DFT results

Crystal  Space group  System  Functional  Remark  Isotropic ¹⁰¹Ru hyperfine coupling a [MHz]  Axial ¹⁰¹Ru hyperfine coupling b (A∥ = a + 2b) [MHz]
monoclinic hafnia  P2₁/c  interstitial Ru atom, charge +3, spin 1/2, about Ci symmetry, nucleus: Ru with 6 O at 1.98 to 2.18 Å and 2 Hf at 2.58 Å, part of the defect and with the most spin  PBEsol on HSE06 geometries  transition-metal guests' couplings missed their lab check; the orbital term is left out, and may be large  53.2  32.9